Calculated properties

Task: estimate the r2SCAN+rVV10 result for the reaction C3H8(g) → CH(CH3)2* + H* (dissociative adsorption; CH(CH3)2 goes to the Si atom and H to the C atom) at an atom of a step's edge and a top atom bonded to it (bare Si and bare C) on otherwise hydrogen-terminated 4H-SiC(000-1) surface with steps one bilayer high (slab model with a 2.62 nm² lateral cell).
Answer: d(C-Si) of the new bond, product 1.95 angstrom and d(H-C) of the new bond, product 1.10 angstrom

Q: What does r2SCAN+rVV10 give for the ligand transfer F* + In(CH3)3 → CH3* + InF(CH3)2, which hands CH3 to a top Si atom (originally bonded to 3 O and 1 F) on α-cristobalite SiO2(101) with an F coverage of 4.9 nm⁻² (periodic surface cell, 1.63 nm² in area)?
A: The bond length of the newly formed C–Si bond in the product state is 1.83 angstrom.

Q: What does r2SCAN+rVV10 give for the reaction C2H4(g) → C2H4* (addition to dangling bonds; one C atom bonds to each site) at the two atoms of the upper terrace's last dimer (bare Si and bare Si) on clean Si(001)-2x1, rebonded SB-stepped (slab model with a 4.73 nm² lateral cell) (remark: the steps were kept buckled, though a level form with spins is lower in some methods)?
A: The interatomic distance of the shorter of the two new C-Si bonds after the reaction is 1.93 angstrom and the longer of the two new C-Si bond distances in the product is 1.94 angstrom.